{"formula": "CdSrK2Sb2", "sg": "Pmc2_1", "xc": "r²SCAN+rVV10", "conduction-band effective mass [m_e]": 0.15}
{"formula": "Sn3Te2I2", "sg": "R-3m", "xc": "r²SCAN+rVV10", "conduction-band effective mass [m_e]": 0.30}